Crystal	Space group	Theory	Remark	Result
monoclinic ordered TlAgSe₁.₅S₀.₅	C2	r²SCAN+rVV10	-	density of states at the Fermi energy 0.006 per eV per atom
triclinic Ba₃WO₆	P1̄	hybrid DFT (HSE06)	-	calculated minimum direct energy gap 4.35 eV; calculated SOC-corrected band gap 4.27 eV; calculated smallest direct gap including spin–orbit coupling (SOC) 4.32 eV
LiPr2RuO6	P21/c	r²SCAN shifted to the HSE06 gap	4f levels left out	calculated absorption onset relative to the band gap 0.27 eV; direct optical absorption onset E_onset at 10 μm⁻¹ 2.99 eV; α_dir(589 nm) 0.00 per μm; limiting efficiency of a 0.5-micrometre-thick solar cell based on the direct absorption spectrum 6.7 %
rhombohedral FePtO₂	R3̄m	r²SCAN+U	-	average Bader volume of Fe 7.3 Å³; average Bader volume of Pt 18.0 Å³; average Bader volume of O 10.6 Å³
RuI2Br	Amm2	r²SCAN+rVV10	-	PDOS(E_F) of ruthenium 4d orbitals per eV per atom of Ru 0.29; PDOS(E_F) of iodine 5p orbitals per eV per atom of I 0.090; PDOS(E_F) of bromine 4p orbitals per eV per atom of Br 0.066
double perovskite Sr₂TbRuO₆	-	DFT (r2SCAN)	-	conduction-band density-of-states effective mass 1.9 mₑ; electron effective density of states (Nc) at room temperature 6.7e+19 per cm³; energy offset of the next same-spin conduction band 0.34 eV; hole effective mass m_h* 3.7 mₑ; density-of-states mass m_d* for holes 5.0 mₑ; hole effective density of states (Nv) at room temperature 2.8e+20 per cm³
tetragonal CaAu₂F₈	I422	DFT (r2SCAN)	-	stiffness coefficient c11 51.6 GPa; stiffness coefficient c12 31.3 GPa; stiffness coefficient c13 30.3 GPa; stiffness coefficient c33 73.8 GPa; stiffness coefficient c44 22.4 GPa; stiffness coefficient c66 23.0 GPa
orthorhombic CaNi₂(VO)₂(PO₄)₄	Pmc2₁	r²SCAN+U	-	magnetic moment per atom 0.15 μ_B/atom